Simulation summary

β-Si3N4 (0001) facet functionalized with NH2 at 6.0/nm² and NH at 6.0/nm², surface N atom (bonded to H and Si, and to Si of the adsorbate; donating an H bond to N; level with the adsorbate-free surface's top heavy atom) beside the adsorbed product of the step N-SiH2(NEt2)* + NH2 → N-SiH(NH2)(NEt2)* + H (earlier: SiH2(NEt2)2 binds at N-H and loses NEt2 as HNEt2), 0.67 nm⁻² coverage / r2SCAN on r2SCAN+rVV10 geometries (remark: the product may have lower forms) / ground-state q_Bader(N) -2.01 e / N Bader charge (core-hole state, incl. hole charge) -1.59 e
CH3-terminated amorphous SiO2 (4.1 Si-CH3 nm⁻²), N atom (in NH; bonded to H, and to C and Si of the surface) of reacted atomic N (turned into CH3N (with CH3 from the slab, on Si)), 0.69 nm⁻² coverage / r2SCAN on r2SCAN+rVV10 geometries (remark: one small patch, and a learned potential made the glass; other products may be lower) / ground-state q_Bader(N) -1.62 e / N Bader charge (core-hole state, incl. hole charge) -1.39 e / ground-state μ_spin(N) 0.11 μ_B / local spin magnetic moment on N in the core-hole state 0.06 μ_B / Bader electrons gained by the adsorbate upon core-hole creation (overestimates the charge transfer) 0.49
hydroxylated monoclinic ZrO2(-111), with 4.5 bridging OH per nm², N atom (in C12H29N3Ta; bonded to C and Ta, and to Zr of the surface) of the adsorbed product of the step O-H* + Ta(NtBu)(NEt2)3 → O-Ta(NtBu)(NEt2)2* + HNEt2, coverage 0.75 per nm² / r2SCAN on r2SCAN+rVV10 geometries (remark: the product may have lower forms) / ground-state q_Bader(N) -1.38 e / N Bader charge (core-hole state, incl. hole charge) -1.23 e / Bader electrons gained by the adsorbate upon core-hole creation (overestimates the charge transfer) 0.31
wurtzite GaN (P63mc), B on Ga's site next to interstitial Li, charge +1 / r2SCAN / net atomic charge from Bader analysis for one N atom 1.5 Å from the center of the defect -1.73 e / average Bader charge of 2 N atoms 1.7 Å from the defect center -1.74 e / average Bader charge of 2 Ga atoms 2.6 Å from the defect center 1.56 e / net atomic charge from Bader analysis for one N atom 2.6 Å from the center of the defect -1.78 e / average Bader charge of 2 Ga atoms 2.7 Å from the defect center 1.57 e / average Bader charge of 2 N atoms 2.8 Å from the defect center -1.65 e
hydroxylated hexagonal La2O3(0001), with 10.0 OH per nm², N atom (in C6H19N3OTa; bonded to 2 C and Ta; accepting an H bond from O; one of 2 alike) of the adsorbed product of the step O-Ta(NMe2)4* + H2O → O-Ta(NMe2)3(OH)* + HNMe2 (earlier: Ta(NMe2)5 binds at O-H and loses NMe2 as HNMe2), coverage 0.83 per nm² / r2SCAN on r2SCAN+rVV10 geometries (remark: one of several forms of this termination; the surface is metastable, as it has a lower form; the product may have lower forms; a little less sure, as it converged slowly) / N Bader charge (core-hole state, incl. hole charge) -1.21 e / Bader electrons gained by the adsorbate upon core-hole creation (overestimates the charge transfer) 0.17
bare NiSi(010), in the setting Pnma, whose b is the shortest axis, N atom (bonded to 2 C and Zr; one of 2 alike) of intact adsorbed Zr(NMe2)4, coverage 0.44 per nm² / r2SCAN on r2SCAN+rVV10 geometries (remark: the thin slab distorts; the surface is metastable, as it has a lower form; partly dissociated, with a bond stretched by over 18%) / ground-state q_Bader(N) -1.27 e / N Bader charge (core-hole state, incl. hole charge) -1.20 e / Bader electrons gained by the adsorbate upon core-hole creation (overestimates the charge transfer) 0.55
NH2/H-terminated Si(100)-(2×1) (one of each per dimer, all NH2 on the same side of the dimer row), surface N atom (bonded to 2 H, and to C of the adsorbate; 0.8 Å above the adsorbate-free surface's top heavy atom; one of 2 alike) beside reacted hexafluorobutadiene (turned into C4H4F6N2 (with H4N2 from the slab, on Si)), 0.85 nm⁻² coverage / r2SCAN on r2SCAN+rVV10 geometries (remark: other products may be lower) / ground-state q_Bader(N) -1.25 e / N Bader charge (core-hole state, incl. hole charge) -1.28 e / spread of initial-state N 1s binding-energy shifts over like sites (maximum minus minimum) 0.27 eV
clean (111) surface of copper, N atom (bonded to C and Mo) of intact adsorbed Mo(NtBu)2(NMe2)2, 0.67 nm⁻² coverage / r2SCAN on r2SCAN+rVV10 geometries (remark: a charge-transfer final state, so the main line may lie higher) / N Bader charge (core-hole state, incl. hole charge) -1.11 e / Bader electrons gained by the adsorbate upon core-hole creation (overestimates the charge transfer) 0.89
hydroxylated anatase TiO2(001) at a terminal OH coverage of 4.7 nm⁻², N atom (in C7H20NSi, which has no bond to the surface; bonded to H, 2 C and Si; donating an H bond to O) of reacted SiMe3(NEt2) (turned into C7H20NSi (with H from the slab, with no bond to the surface)), 0.78 nm⁻² coverage / r2SCAN on r2SCAN+rVV10 geometries (remark: the real surface's full reconstruction is left out; other products may be lower) / ground-state q_Bader(N) -1.44 e / N Bader charge (core-hole state, incl. hole charge) -1.33 e / Bader electrons gained by the adsorbate upon core-hole creation (overestimates the charge transfer) 0.11
MIM structure with a monoclinic ZrO2(010) dielectric, TiN(001) electrodes and 5.5 × 10¹⁴ cm⁻² of excess O, N atom (bonded to 4 Ti at 1.94 to 2.29 Å and 1 La at 2.40 Å; bonded to the added La; 0.3 Å into the electrode from the electrode's outer plane) at La on Ti's site (0.6 Å outside the electrode's outer plane) in a stack / r2SCAN (remark: one small model of the interface) / q_Bader(N) in the ground state -1.59 e
monoclinic HfO2(-111) hydroxylated to 2.3 bridged and 2.3 terminal OH groups/nm², N atom (bonded to 2 C and Mo, and to Hf of the surface; one of 2 alike) of intact adsorbed Mo(NtBu)2(NMe2)2, 0.57 nm⁻² coverage / r2SCAN on r2SCAN+rVV10 geometries / ground-state q_Bader(N) -1.25 e / N Bader charge (core-hole state, incl. hole charge) -1.19 e / Bader electrons gained by the adsorbate upon core-hole creation (overestimates the charge transfer) 0.19 / spread of initial-state N 1s binding-energy shifts over like sites (maximum minus minimum) 0.15 eV
Si0.5Ge0.5(100)(2×1) surface with one hydrogen atom bonded to each end of every dimer, N atom (bonded to H, and to Si of the surface) of intact adsorbed NH, 0.82 nm⁻² coverage / r2SCAN on r2SCAN+rVV10 geometries (remark: one random arrangement of the alloy; at best metastable, as a reacted form is lower; a bond of the surface opens) / ground-state q_Bader(N) -1.67 e / N Bader charge (core-hole state, incl. hole charge) -1.42 e / Bader electrons gained by the adsorbate upon core-hole creation (overestimates the charge transfer) 0.51